Simulation summary

At the r2SCAN+rVV10 level, the interface between Au(111) and Li2SiO3(100) shows an equilibrium interface separation deq of 2.61 Å. At the r²SCAN level, the Tm/ZnTe(001) interface shows an interfacial energy of -1.71 J m-2. At the r2SCAN+rVV10 level, a-Si3N4 on top of Si(100), slab 3 of 3 (remark: an idealized interface; not checked against measurements) shows an inverse interfacial capacitance density in the optical limit of 6.9 m²/F and an additional equivalent oxide thickness (EOT) with clamped ions of 2.4 Å. At the r2SCAN+rVV10 level, hexagonal WC(10-11) on top of orthorhombic MoO3(100) shows a closest atomic contact across the interface of 1.83 Å and an interface dipole (ID) of -2.30 eV.